Simulation summary

1. Hg₂WO₄ (space group C2/c, monoclinic): r2SCAN calculated Kane energy E_P of the lowest direct interband transition 0.40 eV
2. Rb₂Se₅ (space group P2₁2₁2₁, orthorhombic): r²SCAN+rVV10 calculated Kane energy E_P of the lowest direct interband transition 0.00 eV, calculated energy of the absorption threshold above the fundamental gap 0.14 eV
3. Sr₂ZrTi(BO₃)₄ (space group P1̄, triclinic), gap: HSE06, wavelength: 589, thickness: 500: r2SCAN calculated Kane energy E_P of the lowest direct interband transition 0.00 eV
4. Sr2AuO3 (space group Cmcm): r2SCAN calculated Kane energy E_P of the lowest direct interband transition 1.19 eV
5. TiO₂ (space group Pbcn, orthorhombic): r2SCAN calculated Kane energy E_P of the lowest direct interband transition 0.00 eV
6. Ge2SeS (space group P21/m): r²SCAN+D4 calculated Kane energy E_P of the lowest direct interband transition 0.53 eV
7. InAlTe₂ (space group R3m, rhombohedral): r²SCAN+rVV10 calculated Kane energy E_P of the lowest direct interband transition 2.14 eV
8. InMoTe2Br (space group Pca21): r²SCAN+rVV10 calculated Kane energy E_P of the lowest direct interband transition 1.36 eV
9. DySBr (space group Pmmn): r²SCAN+rVV10 (remark: 4f levels left out) calculated Kane energy E_P of the lowest direct interband transition 0.00 eV
10. Ti₃O₅ (space group C2/m, monoclinic): r²SCAN+U calculated Kane energy E_P of the lowest direct interband transition 0.03 eV, calculated energy of the absorption threshold above the fundamental gap 0.38 eV, double refraction for 589 nm light 2.102, index of refraction at 589 nm 1.61 [experiment: Ti3O5 (anosovite, Cmcm): refractive index = 2.32 (at 589 nm, greatest principal value)]
11. LiCu₄B₉C₁₂N₉I₅ (space group P1, triclinic), gap: HSE06, wavelength: 589, thickness: 500: r²SCAN+rVV10 calculated Kane energy E_P of the lowest direct interband transition 3.10 eV
12. KTaSeS (space group P6₃mc, hexagonal): r²SCAN+rVV10 calculated Kane energy E_P of the lowest direct interband transition 3.77 eV
13. FeGaRh₂O₆ (space group Pc, monoclinic): r²SCAN+U calculated Kane energy E_P of the lowest direct interband transition 0.02 eV, calculated energy of the absorption threshold above the fundamental gap 0.04 eV, double refraction for 589 nm light 0.244, index of refraction at 589 nm 3.55
14. Be₂Si₅H₁₀ (space group P1̄, triclinic): r2SCAN calculated Kane energy E_P of the lowest direct interband transition 0.02 eV
15. cubic BSb: r2SCAN calculated Kane energy E_P of the lowest direct interband transition 12.23 eV
16. Ag₂HgSiSe₃S (space group Cm, monoclinic): r²SCAN+rVV10 calculated Kane energy E_P of the lowest direct interband transition 1.34 eV
17. LiCa₃Mg₅P₅S (space group P3m1, trigonal): r2SCAN calculated Kane energy E_P of the lowest direct interband transition 0.05 eV
18. wurtzite GaN (space group P63mc): r2SCAN calculated Kane energy E_P of the lowest direct interband transition 11.46 eV
19. YTa₂O₅N (space group Pc, monoclinic), gap: HSE06, wavelength: 589, thickness: 500: r2SCAN calculated Kane energy E_P of the lowest direct interband transition 0.24 eV
20. MoO₂Cl₂ (space group Cc, monoclinic): r2SCAN calculated Kane energy E_P of the lowest direct interband transition 0.05 eV
21. LuCuO3 (space group Pnma): r²SCAN+U calculated Kane energy E_P of the lowest direct interband transition 0.45 eV, calculated energy of the absorption threshold above the fundamental gap 0.05 eV, double refraction for 589 nm light 0.458, index of refraction at 589 nm 2.44
22. TlInO₂ (space group R3̄m, rhombohedral): r²SCAN+rVV10 calculated Kane energy E_P of the lowest direct interband transition 3.94 eV
23. Ag₂MgO₄ (space group I4₁/a, tetragonal): r2SCAN calculated Kane energy E_P of the lowest direct interband transition 0.00 eV
24. Ge₂SiH₂SeCl₂ (space group P2₁/c, monoclinic): r2SCAN calculated Kane energy E_P of the lowest direct interband transition 6.89 eV